Simulation summary

BaSr2O3 (space group No. 15) / PBEsol / E_form -2.7 eV/atom